Computed values

[GGA-PBEsol] Ga4AlSb5 [Cm, #8], phosphorus atom occupying an antimony lattice site (site 1 of 5), 1 in 15: calculated max. energy gap near E_F = 0.302 eV, calculated energy gap between occupied and unoccupied states = 0.302 eV [expt.: Al0.2Ga0.8Sb (alloy, F-43m): band gap = 0.94 eV (300 K, cast ingot, p-type 8.6e17 to 2.8e18 cm-3, optical)]
[LDA] ZnI2, Br substituting for I in a sheet, 1 in 24: calculated max. energy gap near E_F = 2.732 eV, calculated energy gap between occupied and unoccupied states = 2.732 eV
[GGA-PBEsol] 15R-ZnS [R3m], Ga substituting for Zn (site 3 of 5), 5% Ga (remark: doubtful: the moment doesn't fit the electron count, so bands are partly filled on this k-mesh): calculated max. energy gap near E_F = 1.655 eV, calculated energy gap between occupied and unoccupied states = 0.000 eV [expt.: undoped ZnS (zincblende, F-43m): band gap = 3.7 eV (300 K)]
[optB86b-vdW] β-germanium nitride [P63/m, #176]: calculated max. energy gap near E_F = 1.971 eV, calculated energy gap between occupied and unoccupied states = 1.971 eV
[HSE06@PBE] Al3InPAs3 [Pm]: calculated max. energy gap near E_F = 2.211 eV, calculated energy gap between occupied and unoccupied states = 2.211 eV
[GGA-PBEsol] CuPt-ordered InGaP2: calculated max. energy gap near E_F = 0.659 eV, calculated energy gap between occupied and unoccupied states = 0.659 eV [expt.: band gap = 1.85 eV (CuPt-ordered, 298 K, ordered alloy, smallest gap observed)]
[GGA-PBEsol] InGa2P3 [Cm, #8]: calculated max. energy gap near E_F = 1.054 eV, calculated energy gap between occupied and unoccupied states = 1.054 eV
[r²SCAN] GeSi6 [Cm, #8] (remark: doubtful: the k-points may have missed a band edge, or a crossing of bands): calculated max. energy gap near E_F = 0.786 eV, calculated energy gap between occupied and unoccupied states = 0.786 eV
[GGA-PBE] MgZn2S3 [P3m1, #156], under +1% of biaxial strain in the (0001) plane ({111} on the underlying cubic axes): calculated max. energy gap near E_F = 2.490 eV, calculated energy gap between occupied and unoccupied states = 2.490 eV
[GGA-PBEsol] Mg2SnS3 [P-3m1]: calculated max. energy gap near E_F = 0.949 eV, calculated energy gap between occupied and unoccupied states = 0.949 eV
[mBJ] AuAlC2N4 [C2/m, #12], boron atom occupying a carbon lattice site, 16.7% B: calculated max. energy gap near E_F = 2.708 eV, calculated energy gap between occupied and unoccupied states = 0.000 eV
[LDA] ScInN2 [P-3m1, #164]: calculated max. energy gap near E_F = 0.582 eV, calculated energy gap between occupied and unoccupied states = 0.582 eV